r2SCAN run on LiNiPaS3 (P21/m) finished: mh at 3° to the (100) plane normal = 0.87 m0, b-axis hole effective mass = 2.6 m0, m* of holes at 3° from the c-axis = 5.3 m0
r2SCAN run on Sc6Ru2Al intermetallic (Immm) finished: minimum Sc–Ru interatomic distance = 2.54 Å, minimum Ru–Al interatomic distance = 2.81 Å, minimum Sc–Al interatomic distance = 2.95 Å